First-principles data

compound & system & functional & kinetic energy of the N along the normal (at 4.48 fs) [eV] & kinetic energy of the N along the normal (at 9.9 fs) [eV] & kinetic energy of the N along the normal (at 15.7 fs) [eV] & kinetic energy of the N along the normal (at 21.99 fs) [eV] & kinetic energy of the N along the normal (at 26.33 fs) [eV] & kinetic energy of the N along the normal (at 31.66 fs) [eV] \\
\hline
bare θ-TaN(0001), ending in Ta & recoil ejection of N from the surface, kick along the outward normal to the N atom, which has 6 N-Ta bonds to the surface and lies 1.47 Å below the highest atom, 0.89 nm² cell at 0 K, one trajectory after a recoil of 11.13 eV & r²SCAN molecular dynamics & 9.04 & 5.04 & 4.29 & 7.24 & 8.12 & 6.14 \\